DFT results

| formula | space group | case | functional | remark | surface energy per unit area [J/m²] |
|---|---|---|---|---|---|
| Ba31CaTi7SiN32 | #1 | (101) surface | r2SCAN | may be polar | 0.65 |
| MnFe3Si4 | R3 | (21-31) surface | r2SCAN | - | 2.14 |
| ScTiPd2 | #225 | (111) surface | r2SCAN | perhaps lowered by a distortion | 1.49 |
| Sb2Si2O7 | C2/m | (010) surface | r2SCAN | perhaps lowered by a distortion | 0.15 |
| Ca21HgSn6Te28 | R-3 | (01-15) surface | r2SCAN | - | 0.42 |
| Sc4ZrN4 | #12 | (201) surface | r2SCAN | - | 1.77 |
| Mg2RhTe3 | #194 | (10-10) surface | r2SCAN | - | 0.37 |
| Y2OsRh | #225 | (211) surface | r2SCAN | - | 1.84 |
| Cs2Rb2PdTe2Cl2 | #55 | (110) surface, another cut | r²SCAN+rVV10 | may be polar | 0.45 |
| Cu2NiSiTe4 | #121 | (001) surface | r2SCAN | - | 0.38 |
| BaAgZnAlTe4 | I-4 | (301) surface | r²SCAN+rVV10 | perhaps lowered by a distortion | 0.45 |
| chalcopyrite lithium aluminum telluride | - | (101) surface | r2SCAN | - | 0.40 |
| Li17N6H | #157 | (11-20) surface | r2SCAN | may be polar | 0.75 |
| Ga5O6 | #12 | (100) surface | r2SCAN | - | 0.57 |
| La2Tm3Ru2 | #2 | (111) surface | PBEsol | - | 0.98 |
| Li2Ca2SiTe | Pmc21 | (011) surface | r2SCAN | - | 0.59 |
| HfTaGaB3 | #63 | (010) surface | r2SCAN | - | 1.14 |
| CuCdBeAlTe4 | I-4 | (121) surface | r²SCAN+rVV10 | - | 0.62 |
| RhPt6Ge | #225 | (331) surface | r2SCAN | - | 1.65 |
| Mg4TiO5 | #139 | (112) surface | r2SCAN | - | 1.16 |
| Sc2FeRu2Al | #63 | (113) surface | r2SCAN | - | 2.02 |
| LiTb4Ni | #124 | (100) surface, another cut | r2SCAN | - | 0.68 |
| TiTaFe4Al2 | #123 | (112) surface | r2SCAN | - | 2.39 |
| Co2GaGe2 | #164 | (11-20) surface, no spin | PBEsol | - | 1.30 |
| orthorhombic antiperovskite Ca3SiO | #62 | (121) surface | r²SCAN+rVV10 | - | 0.99 |
| NaLiMgSiTe4 | #7 | (10-1) surface | r²SCAN+rVV10 | - | 0.37 |
| NaNbSeS | #186 | (11-20) surface | r²SCAN+rVV10 | - | 1.20 |
| TiNiRh2 | #194 | (10-12) surface | r2SCAN | - | 2.51 |
| Zr7Sn16TcO48 | #162 | (11-20) surface | r2SCAN | - | 1.38 |
| Ba12Zn12ZrTiS28 | #87 | (100) surface | r2SCAN | - | 0.60 |
| La7Mg5Hf3TaO24 | P1 | (10-1) surface | r2SCAN | - | 1.31 |
| KTi2O2N | #194 | (0001) surface | r2SCAN | - | 0.48 |